First-principles data

Crystal	Symmetry	System	Theory	Remark	Formation energy E_f [eV]
NbMoS₂Se₂	P-6m2	neutral selenium vacancy defect (Vac_Se), 24-atom supercell, referenced to the pure elements	rev-vdW-DF2	-	3.01
Mg₆TiO₈	Fm-3m	neutral titanium self-interstitial (Tiᵢ), 30-atom supercell, referenced to the pure elements	SevenNet-l3i5+D3(BJ) (machine-learned potential)	-	0.33
BaCuAs	P6₃/mmc	neutral copper vacancy defect (Vac_Cu), 24-atom supercell, referenced to the pure elements	PET-MAD-S 1.6 (machine-learned potential)	-	0.31
Mg₁₄NbBi	P-6m2	neutral magnesium vacancy defect (Vac_Mg) (next to 10 Mg and 2 Nb), 48-atom supercell, referenced to the pure elements	LDA	doubtful: it includes the strain energy of another functional's geometry	1.38